With DFT (r2SCAN), we obtain for selenium replacing nitrogen in beta-trisilicon tetranitride (3-coordinate N site, mean N–Si bond length 1.73 Å, spin-only moments 1 μB (charge 0) and 0 μB (charge -1)) (remark: one charge is never the lowest (negative U); such barriers missed their lab check, and real ones can be far lower) a classical barrier to electron trapping by the defect in charge state 0, from configuration-coordinate curves of 0.09 eV, a Marcus barrier height for electron trapping at the defect with charge 0 of 0.10 eV and an activation barrier for capture of a hole at charge -1, Marcus model of 0.61 eV.
With r²SCAN ΔSCF on r²SCAN+rVV10 geometries, we obtain for a surface O atom (bonded to 2 Hf, and to Si of the adsorbate; 0.1 Å above the adsorbate-free surface's top heavy atom) beside reacted SiMe3Cl (split into C3H9Si (on O) and Cl (on Hf)) on clean (001)-oriented monoclinic HfO2 surface (adsorbed at a surface density of 0.95 × 10¹⁴ per cm²) (remark: its lab check passed, but had no case like this; the surface is metastable, as it has a lower form; other products may be lower) an EB(O 1s) (adsorbate-free surface E_vac = 0, calibrated to one experimental line) of 536.74 eV, an O 1s chemical shift referenced to the substrate's own O 1s line of 0.69 eV, an initial-state term of ΔEB(O 1s) relative to the substrate line of 0.21 eV and an O 1s final-state shift vs. the substrate line of 0.48 eV.
With r²SCAN on r²SCAN+rVV10 geometries, we obtain for an F atom (bonded to C; one of 3 alike) of intact adsorbed CF3COOH on 0.25 ML O(fcc)/Ir(111)-(2×2) (adsorbed at a surface density of 0.98 × 10¹⁴ per cm²) (remark: at best metastable, as a reacted form is lower; a bond of the surface opens) a ground-state partial charge on F from Bader analysis of -0.66 e, a Bader charge on F in the core-hole state, including the charge of the hole of 0.07 e, an adsorbate's uptake of Bader electrons in response to core ionisation (overstates the charge transfer) of 0.38 and a range of initial-state F 1s core-level shifts among like atoms (max − min) of 0.09 eV.
Calculations on an O atom (bonded to 1 Ga and 2 Zn at 1.79 to 1.99 Å) in low-density a-InGaZnO4 (ρ = 5.53 g/cm³) (pristine, quenched model 3) with r²SCAN with semicore states (remark: such values missed their lab check; a learned potential made the glass) yield a ¹⁷O C_Q of 4.90 MHz.
With B3LYP-D4/C-PCM with no outer waters, we obtain for aqueous [Si(C2H2O3)(OH)2(H2O)] (trigonal bipyramidal, singlet, ligand bound by 1 alcohol O and 1 carboxyl O; ligand, in any protonation state: glycolate) a max. harmonic vib. freq. of 3817 cm⁻¹.
With PBE0-D3(BJ)//ωB97X-D3(BJ), we obtain for the gas-phase dissociative ionization e⁻ + SiH3Me → SiH2Me + H⁺ + 2 e⁻ (remark: not checked against measurements) a 0 K thermochemical threshold energy of 17.37 eV.
With rev-vdW-DF2 with spin-orbit coupling, we obtain for the H-MoSTe/MoSe2 heterobilayer with AbA BaB stacking (top layer S-Mo-Te from the bottom up) (sites labeled bottom to top, uppercase for anions and lowercase for cations, strained to the same lattice parameter) (remark: not checked against measurements) a valence band maximum at the Γ point with respect to the top-surface vacuum level of -3.929 eV, a layer-resolved VBM weight (layer 1, numbered bottom to top) of 57 %, a layer-resolved VBM weight (layer 2, numbered bottom to top) of 43 %, a conduction-band minimum (CBM) located 0.56 of the way from Γ to K, measured from the upper-surface vacuum level of -3.528 eV, a layer-resolved CBM weight (layer 1, numbered bottom to top) of 3 % and a layer-resolved CBM weight (layer 2, numbered bottom to top) of 97 %.
Calculations on aluminum on the hafnium sublattice at the 90-degree head-to-tail (011) domain wall in Pca21-phase Hf0.5Zr0.5O2 (a twin that exchanges b and c, by the operation (a,c,b), cations ordered in planes that alternate along a, charge -1, defect at (0, 0, 0) of the non-polar parent's cell, one defect per 75 Å² of wall, wall moving with oxygen staying in its cation tetrahedron) with LDA on r²SCAN+rVV10 geometries (remark: not checked against measurements) yield a total barrier to moving the same area of domain wall with no defect present of 0.088 eV.
With CCSD(T)//ωB97X-D3(BJ), we obtain for the gas-phase dissociation TiOCl → TiCl + O (remark: not checked against measurements; some of this molecule's thresholds have a large triples correction) a bond dissociation energy D_0 of 7.22 eV.
With HSE06 on r²SCAN geometries, we obtain for the I3 (T2) stacking fault on (0001) in ZnS [P63mc] (repeated every 50 Å) (remark: a shift away from the gap comes only from the repetition) a theoretical band-gap shrinkage of 0.011 eV, a ΔE_VBM (E_VBM minus that of the perfect crystal) of -0.002 eV and a conduction band minimum relative to that of the pristine bulk of -0.012 eV.
Calculations on Ni single atom on a free-standing 1H-MoSe2 monolayer with a single O-for-Se substitution in the top Se layer with rev-vdW-DF2 on r²SCAN+rVV10 geometries (remark: the same calculation in r2SCAN+rVV10 missed its lab check; the path crosses beside the opening) yield an energy of the transition state for crossing the sheet, with the free atom as zero of -1.78 eV and a saddle-point energy for permeation through the sheet, relative to an adatom on the pristine sheet of 1.23 eV.
With scalar-relativistic LDA, we obtain for the Nb + Pt system (two neutral atoms in free space) (lowest-energy state found, zero impact parameter, as a function of c.m. collision energy) (remark: not checked against measurements; lacks spin-orbit coupling, which matters here) an apsis of the collision at 1 eV of 1.686 Å, an apsis of the collision at 3 eV of 1.647 Å, an apsis of the collision at 10 eV of 1.547 Å, an apsis of the collision at 30 eV of 1.393 Å and an apsis of the collision at 100 eV of 1.172 Å.
Calculations on polar ZrO2 (Pca2_1, No. 29) with 12.5% overall cation-site Al occupancy built up by successively filling adjacent cation layers parallel to the bc plane and 3.12% of the O positions left empty to compensate (fully relaxed Zr28Al4O62 supercell) with DFT (PBEsol) (remark: not checked against measurements; the polar phase is strongly distorted) yield a Hill bulk modulus, BH of 194 GPa and a shear modulus G (VRH) of 74 GPa.
Calculations on an O atom (bonded to 1 In and 3 Zn; 3.82 Å from the defect) at an O vacancy holding one H (charge -1; as H on metal; the missing O was bonded to 1 In and 3 Zn; nearest metals Zn at 2.0 Å, Zn at 2.1 Å, Zn at 2.4 Å, In at 2.5 Å and Zn at 3.1 Å) in amorphous In-Zn oxide (In:Zn = 1:3) with DFT (r2SCAN) (remark: such values missed their lab check; a learned potential made the glass; it may ionize in a larger cell; metals trap two of the electrons, and in HSE06 such forms are almost never as stable as charge +1; includes a lasting rearrangement of the glass) yield a ¹⁷O C_Q of 1.42 MHz and an asymmetry parameter of the nuclear quadrupole interaction of 0.16.
With HSE06 on r²SCAN geometries, we obtain for a Ga atom (bonded to 5 O; 3.88 Å from the defect) at an O vacancy holding one H (charge +1; as H on metal; the missing O was bonded to 3 Ga; nearest metals Ga at 2.0 Å, Ga at 2.2 Å, Ga at 2.7 Å, Ga at 3.0 Å and Ga at 3.3 Å) in amorphous In-Ga oxide (In:Ga = 1:5) (remark: such values missed their lab check; a learned potential made the glass; includes a lasting rearrangement of the glass) a ⁷¹Ga quadrupolar coupling constant C_Q of 17.9 MHz.
Calculations on the dissociation of Al(N(CH3)2)(CH3)* into Al(CH3)* and N(CH3)2* on Al-terminated Al3Ti(110) with harmonic transition-state theory on rev-vdW-DF2 (remark: this method missed its lab check on barriers) yield a log10 k_fwd (s⁻¹) at 200 °C of 5.1, a log10 k_fwd (s⁻¹) at 300 °C of 6.5, a log10 k_fwd (s⁻¹) at 400 °C of 7.5 and a log10 of the site-normalized backward rate constant in s⁻¹ at unit coverages, 300 °C of 8.0.